DFT results

According to r2SCAN+rVV10, a 2D sheet of VSe5 [No. 63] (1 layer) (remark: doubtful: the k-mesh, or the interpolation on it, may be too coarse) has a density of states within about 0.2 eV of the Fermi energy of 0.102 states/eV per atom.
At the DFT-r2SCAN level, the (10-10) Mg3RhPt2 surface [No. 164] (7.6 Å film) shows a density of states within about 0.2 eV of the Fermi energy of 0.432 states/eV per atom.
At the r2SCAN+SOC level, the (100) surface of Nb3Al2 [P4/mbm] (10.4 Å film) shows a density of states within about 0.2 eV of the Fermi energy of 0.719 states/eV per atom.
According to DFT-r2SCAN, the (101) RuPt5 surface [No. 123] (8.0 Å film) has a density of states within about 0.2 eV of the Fermi energy of 1.404 states/eV per atom.
At the DFT-r2SCAN level, the (110) Ir4Rh5Ni surface [No. 123] (3.8 Å film) shows a density of states within about 0.2 eV of the Fermi energy of 1.446 states/eV per atom, a spin polarization near EF of -32.47 % and a largest on-site spin moment of 0.875 Bohr magnetons.
At the DFT-r2SCAN level, the (001) Rh2B surface [No. 58] (7.9 Å film) shows a density of states within about 0.2 eV of the Fermi energy of 0.925 states/eV per atom.
According to HISS, the (101) Pt4AgCu5 surface [No. 123] (8.1 Å film) has a density of states within about 0.2 eV of the Fermi energy of 0.291 states/eV per atom.
At the HSE06+D3(BJ) level, a 2D sheet of Cu2Sb2Se5 [No. 12] (2 layers) shows a density of states within about 0.2 eV of the Fermi energy of 0.441 states/eV per atom.
At the DFT (LDA) level, TiCuGeSi [No. 129] shows a density of states within about 0.2 eV of the Fermi energy of 0.512 states/eV per atom.
At the DFT-HSE06 level, L21 FeCo2Ga shows a density of states within about 0.2 eV of the Fermi energy of 0.559 states/eV per atom, a spin polarization near EF of -54.19 % and a largest on-site spin moment of 3.166 Bohr magnetons.
According to optB88-vdW, the (110) Mn2Au3Al surface [No. 99] (4.8 Å film) (remark: doubtful) has a density of states within about 0.2 eV of the Fermi energy of 0.469 states/eV per atom and a spin polarization near EF of -25.59 %.
According to DFT-r2SCAN, NbW8 [No. 139] has a density of states within about 0.2 eV of the Fermi energy of 0.383 states/eV per atom.
According to DFT-r2SCAN, the (10-10) La6In2Al surface [No. 189] (21.9 Å film) has a density of states within about 0.2 eV of the Fermi energy of 1.355 states/eV per atom.
According to r2SCAN-L, TaSn2 [P6422] has a density of states within about 0.2 eV of the Fermi energy of 0.492 states/eV per atom.
According to rev-vdW-DF2, the (11-20) surface of LaHg2 [P6/mmm] (12.5 Å film) has a density of states within about 0.2 eV of the Fermi energy of 0.847 states/eV per atom.
At the r2SCAN+D3(BJ)-ATM level, the (001) surface of Hf2N (dihafnium nitride) [No. 58] (9.6 Å film) shows a density of states within about 0.2 eV of the Fermi energy of 0.587 states/eV per atom.
According to HSE12, the (110) surface of TaPdZn2 [P4/mmm] (4.1 Å film) (remark: doubtful: the k-mesh, or the interpolation on it, may be too coarse) has a density of states within about 0.2 eV of the Fermi energy of 0.406 states/eV per atom.
At the TM level, Hf4VN4 [I4/m] shows a density of states within about 0.2 eV of the Fermi energy of 0.383 states/eV per atom.
According to MS-B86bl, the (110) Mg2RhAu surface [No. 123] (9.1 Å film) has a density of states within about 0.2 eV of the Fermi energy of 0.402 states/eV per atom.
At the DFT-PBEsol level, Ru5Ni2 [No. 166] shows a density of states within about 0.2 eV of the Fermi energy of 1.299 states/eV per atom.
At the DFT-HSE06 level, the (11-20) surface of Sc4Pt2CuZn [R-3m] (4.6 Å film) shows a density of states within about 0.2 eV of the Fermi energy of 0.626 states/eV per atom.
At the DFT-HSE06 level, the (100) LaIrRhSnP surface [No. 129] (8.2 Å film) shows a density of states within about 0.2 eV of the Fermi energy of 0.443 states/eV per atom.
At the DFT-PBEsol level, the (11-20) surface of Hf2S [P-3m1] (8.5 Å film) shows a density of states within about 0.2 eV of the Fermi energy of 0.619 states/eV per atom.
At the DFT-PBEsol level, a (101)-oriented slab of MgTi2Ir2 (about 11 Å thick (on the ordered crystal's own axes), with Co for the outermost Ir) shows a density of states within about 0.2 eV of the Fermi energy of 0.820 states/eV per atom.